With MS2, we obtain for a germanium dopant on an aluminum site (next to 6 Al and 4 Pt) in intermetallic Pt₂CuAl₆ (space group P3̄m1) (16.7% Ge doping) an electronic density of states near the Fermi level (within about 0.4 eV) of 0.318 states/eV per atom.